DFT results

Pt2PdFe2Mn in P4mm by GGA-PBEsol (remark: not the ground state) -> elastic constant C13 165.8 GPa, elastic constant C33 296.5 GPa, elastic constant C44 115.1 GPa, largest spin moment on one atom 3.706 μB, Poisson's ratio (Hill average) 0.304, longitudinal speed of sound in a polycrystal 4.932 km/s
inverse spinel magnesium orthotitanate in Imma, +3% biaxial strain parallel to (010), zero out-of-plane strain by GGA-PBEsol (remark: doubtful) -> hole mass (harmonic mean over directions) 1.211 m_e
ordered Mg0.25Cd0.75S0.25Se0.75 in P3m1 by PET-OMat-S (machine-learned potential) -> volume 28 Å³ per atom
BaMgAu in P4/nmm by r2SCAN+rVV10 (remark: doubtful: it includes the strain energy of another functional's geometry) -> energy of formation -0.6 eV per atom
MgCd2S3 in Cc by GGA-PBEsol -> computed smallest direct gap 1.717 eV
BiAs5Se6Te3 in P3m1 by DFT-LDA -> computed band gap 0.3 eV
HgZn2Co3Zr3 in Amm2, -4.5% biaxial strain parallel to (001), zero out-of-plane strain by HISS -> net moment 0.4 μB per atom
InCd2AgSe4 in Cm by HSE (remark: doubtful: it includes the strain energy of another functional's geometry) -> energy of formation -0.6 eV per atom